DFT results

Crystal & Symmetry & Theory & Result \\
\hline
Mo$_2$STe$_3$ & P$\bar{6}$m2 & vdW-DF2 & calculated gap between filled and empty levels 0.000 eV \\
Sn4Ge4SeTe7 & P1 & HISS & calculated widest gap near the Fermi level 0.626 eV; calculated gap between filled and empty levels 0.626 eV \\